Calculated properties

HfZrO4 (space group No. 7), N replacing O complexed with Sr replacing Hf, polar ortho. phase, Hf and Zr (001) planes stacked alternately, O site of coordination number 3, net charge +1, C1 defect symmetry
functional: r²SCAN
average N–O bond length over 2 bonds to the defect N: 1.466 Å
total spin magnetic moment: 0 μ_B

hexagonal La2O3 (space group No. 164), N replacing O complexed with Sr replacing La, charge state +3, 4-coordinated O site, C1 but close to Cs symmetry
functional: PBEsol at r2SCAN's lattice
average N–O bond length over 2 bonds to the defect N: 1.362 Å